Computed values

## Ta2O5 (space group No. 8), O_i
r²SCAN with HSE06 band edges results
remark: further charges may be stable
no-phonon line energy for electron trapping by the defect in charge state +2: 3.23 eV
relaxation energy E_rel (electron capture, initial charge +2): 1.36 eV
PL peak position for radiative electron capture by the +2 charge state: 1.87 eV
full width at half maximum of the emission band at 300 K for electron capture at charge +2: 0.88 eV

## Au5V(110) (space group No. 65), outermost layer half a layer of Au, subsurface Au and Au and, on the other side, outermost layer half a layer of Au, subsurface Au and V
r²SCAN results
avg. surface energy γs: 1.16 J/m2
tensile surface stress averaged over both faces and all in-plane directions: 1.5 N/m

## TeSe2(111) (space group No. 12), outermost layer TeSe2, subsurface TeSe2, from the bulk band edges
r²SCAN+rVV10 results
electron affinity (EA): 4.23 eV

## Y2PTe(10-11) (space group No. 194), outermost layer Y, subsurface P
r²SCAN+rVV10 results
vacuum work function: 2.91 eV